Calculated properties

Calculations on cubic ScFe4Ru [F-43m, cubic] with r²SCAN yield a reflectance (450 nm) of 55 %, a reflectance (550 nm) of 60 %, a reflectance (633 nm) of 66 % and a reflectance (650 nm) of 65 %.
Calculations on Pt6AuZn [P4/mmm] with r²SCAN yield a reflectance (450 nm) of 63 %, a reflectance (550 nm) of 70 %, a reflectance (633 nm) of 71 % and a reflectance (650 nm) of 72 %.
Calculations on BaAu2Sn2 [I4/mmm] with r²SCAN yield a reflectance (450 nm) of 44 %, a reflectance (550 nm) of 58 %, a reflectance (633 nm) of 68 % and a reflectance (650 nm) of 68 %.
Calculations on cubic Sc12Ni6Te [Im-3, cubic] with r²SCAN yield a reflectance (450 nm) of 47 %, a reflectance (550 nm) of 52 %, a reflectance (633 nm) of 50 % and a reflectance (650 nm) of 49 %.
Calculations on orthorhombic Mg6Zn2In [Immm, orthorhombic] with r²SCAN yield a reflectance (450 nm) of 85 %, a reflectance (550 nm) of 84 %, a reflectance (633 nm) of 84 % and a reflectance (650 nm) of 84 %.
With r²SCAN, we obtain for orthorhombic Ca3IrSi3 [Cmcm, orthorhombic] a reflectance (450 nm) of 43 %, a reflectance (550 nm) of 46 %, a reflectance (633 nm) of 44 % and a reflectance (650 nm) of 45 %.
Calculations on monoclinic Mo2Rh5Pt5 [C2/m, monoclinic] with r²SCAN yield a reflectance (450 nm) of 74 %, a reflectance (550 nm) of 75 %, a reflectance (633 nm) of 75 % and a reflectance (650 nm) of 75 %.
Calculations on cubic Zr2MnFe [Fm-3m, cubic] with r²SCAN yield a reflectance (450 nm) of 47 %, a reflectance (550 nm) of 45 %, a reflectance (633 nm) of 45 % and a reflectance (650 nm) of 46 %.
Calculations on tetragonal LaPt2Zn9 [I41/amd, tetragonal] with r²SCAN yield a reflectance (450 nm) of 56 %, a reflectance (550 nm) of 64 %, a reflectance (633 nm) of 64 % and a reflectance (650 nm) of 64 %.
With r²SCAN, we obtain for YNiZn [P-62m] a reflectance (450 nm) of 56 %, a reflectance (550 nm) of 53 %, a reflectance (633 nm) of 57 % and a reflectance (650 nm) of 58 %.
With r²SCAN, we obtain for MgRuIrSi [F-43m] a reflectance (450 nm) of 43 %, a reflectance (550 nm) of 37 %, a reflectance (633 nm) of 29 % and a reflectance (650 nm) of 27 %.
With r²SCAN, we obtain for tetragonal Zr3Au5 [P4/mmm, tetragonal] a reflectance (450 nm) of 48 %, a reflectance (550 nm) of 48 %, a reflectance (633 nm) of 48 % and a reflectance (650 nm) of 49 %.
Calculations on orthorhombic LuNiH4 [Cmcm, orthorhombic] with r²SCAN yield a reflectance (450 nm) of 30 %, a reflectance (550 nm) of 28 %, a reflectance (633 nm) of 27 % and a reflectance (650 nm) of 29 %.
With r²SCAN, we obtain for rhombohedral Li2BaIn2Sn2 [R-3m, rhombohedral] a reflectance (450 nm) of 55 %, a reflectance (550 nm) of 51 %, a reflectance (633 nm) of 55 % and a reflectance (650 nm) of 55 %.
Calculations on rhombohedral Y2Ru3Ge [R-3m, rhombohedral] with r²SCAN yield a reflectance (450 nm) of 53 %, a reflectance (550 nm) of 57 %, a reflectance (633 nm) of 63 % and a reflectance (650 nm) of 64 %.
Calculations on Mg5Ga4Al4 [I4/m] with r²SCAN yield a reflectance (450 nm) of 77 %, a reflectance (550 nm) of 75 %, a reflectance (633 nm) of 69 % and a reflectance (650 nm) of 70 %.